Calculated properties

- MoPt2 (Immm, orthorhombic), +0.8% equibiaxial strain in (100): PET-OMat-S (machine-learned potential) lowest zone-center optical phonon frequency (negative if imaginary) 96.72 cm-1
- ZrPdAgSn (F-43m): HSE06 lowest zone-center optical phonon frequency (negative if imaginary) 96.44 cm-1
- Zr2TiAu (P4/mmm), +0.8% biaxial strain in the (100) plane: r2SCAN lowest zone-center optical phonon frequency (negative if imaginary) 86.18 cm-1
- SrSbBiO6 (P312, trigonal), uniaxial strain ∥ [11-20]: -3%: PBEsol lowest zone-center optical phonon frequency (negative if imaginary) 104.0 cm-1, orientationally averaged electronic relative permittivity ε_r,∞ 3.990, orientationally averaged refractive index in the long-wavelength limit 1.998
- purple plague (AuAl2), -1.2% equibiaxial strain in (001): PBEsol lowest zone-center optical phonon frequency (negative if imaginary) 230.7 cm-1
- WPd4 (R-3m, rhombohedral): PBEsol lowest zone-center optical phonon frequency (negative if imaginary) 54.81 cm-1
- MgHg3S2Se2 (R3m, rhombohedral): PBEsol lowest zone-center optical phonon frequency (negative if imaginary) -81.23 cm-1
- Ti4Pt4In2BiSb (I-4), +1.5% uniaxial strain along [110]: PBEsol lowest zone-center optical phonon frequency (negative if imaginary) 71.75 cm-1
- PbYAgS2Se (Cmcm, orthorhombic), at the lattice parameters of BaYAgS2Se: PET-OMAD-S (machine-learned potential) lowest zone-center optical phonon frequency (negative if imaginary) -44.34 cm-1
- Hf2ZrRh (P4/mmm): PBEsol lowest zone-center optical phonon frequency (negative if imaginary) 82.73 cm-1
- Ru5Cu3 (Amm2, orthorhombic): PBEsol lowest zone-center optical phonon frequency (negative if imaginary) 96.93 cm-1, λ_ep 0.634, electronic MFP λ_e (T = 300 K) 2.113 nm
- chalcopyrite MgSiAs2, +1.6% equibiaxial strain in (100): PBEsol lowest zone-center optical phonon frequency (negative if imaginary) 71.42 cm-1, direction-averaged lattice contribution to the thermal conductivity at 300 K 12.80 W/mK, lattice thermal conductivity κ_⊥ (normal to c) at 300 K 12.83 W/mK, phonon thermal conductivity along the c-axis at 300 K 12.76 W/mK, average lattice thermal conductivity of the isotopically pure crystal at 300 K 12.93 W/mK
- CuVN2 (R-3m, rhombohedral): PET-OMAD-S (machine-learned potential) lowest zone-center optical phonon frequency (negative if imaginary) -317.9 cm-1
- Sn2Se (P63/mmc, hexagonal): optB88-vdW lowest zone-center optical phonon frequency (negative if imaginary) -90.42 cm-1
- Cu2ZnTiS2Se2 (Fmm2, orthorhombic): PET-OMat-S+D3(BJ) (machine-learned potential) lowest zone-center optical phonon frequency (negative if imaginary) 52.77 cm-1
- B2PSb (P-4m2, tetragonal): PBEsol lowest zone-center optical phonon frequency (negative if imaginary) 202.9 cm-1
- CaMg2CdO4 (Cmmm, orthorhombic): r2SCAN (remark: doubtful: two programs disagree under PBEsol) lowest zone-center optical phonon frequency (negative if imaginary) 84.12 cm-1
- MgYCu2 (Fm-3m, cubic): PET-MAD-S 1.6 (machine-learned potential) lowest zone-center optical phonon frequency (negative if imaginary) 101.0 cm-1
- CuAu-type CuInS2: LDA lowest zone-center optical phonon frequency (negative if imaginary) 65.33 cm-1
- Zr4BN3 (Pm-3m, cubic): MACE-MPA-0 (machine-learned potential) lowest zone-center optical phonon frequency (negative if imaginary) 162.8 cm-1
- CeRuAsO (P4/nmm, tetragonal): PBEsol lowest zone-center optical phonon frequency (negative if imaginary) 75.25 cm-1
- Pb4GeSn3 (Cm, monoclinic): r2SCAN lowest zone-center optical phonon frequency (negative if imaginary) 14.17 cm-1
- ZrPdAuSn (F-43m, cubic), at the lattice parameters of ZrPdCuSn: PET-MAD-S 1.6 (machine-learned potential) lowest zone-center optical phonon frequency (negative if imaginary) 93.70 cm-1
- CuBiW2O8 (P1, triclinic): r2SCAN lowest zone-center optical phonon frequency (negative if imaginary) 41.82 cm-1, orientationally averaged electronic relative permittivity ε_r,∞ 6.020, orientationally averaged refractive index in the long-wavelength limit 2.454